First-principles data

When Au on Mg's site in MgZnO2 (space group Pmc21) (an ordered alloy) is calculated with DD-RSH-CAM, the distance from the Au atom to its nearest neighbour, O (charge 0) is 2.06 Å, the displacement of the Au atom from the lattice site (charge 0) is 0.40 Å, the distance from the Au atom to its nearest neighbour, O (charge -1) is 2.04 Å and the displacement of the Au atom from the lattice site (charge -1) is 0.73 Å.
We ran DD-RSH-CAM on gold at the aluminum position (AuAl) in MgAl₂O₄ spinel (space group No. 227) (remark: this charge state isn't settled) and found that its distance from the Au atom to its nearest neighbour, O (charge -1) is 2.14 Å, its displacement of the Au atom from the lattice site (charge -1) is 0.00 Å, its distance from the Au atom to its nearest neighbour, O (charge -2) is 2.11 Å, its displacement of the Au atom from the lattice site (charge -2) is 0.68 Å, its distance from the Au atom to its nearest neighbour, O (charge -4) is 2.54 Å and its displacement of the Au atom from the lattice site (charge -4) is 0.66 Å.
When gold at the hafnium position (AuHf) in hafnon (HfSiO₄) is calculated with DD-RSH-CAM, the distance from the Au atom to its nearest neighbour, O (charge +3) is 1.89 Å, the displacement of the Au atom from the lattice site (charge +3) is 0.47 Å, the distance from the Au atom to its nearest neighbour, O (charge +2) is 1.99 Å, the displacement of the Au atom from the lattice site (charge +2) is 0.47 Å, the distance from the Au atom to its nearest neighbour, O (charge 0) is 1.99 Å and the displacement of the Au atom from the lattice site (charge 0) is 0.37 Å.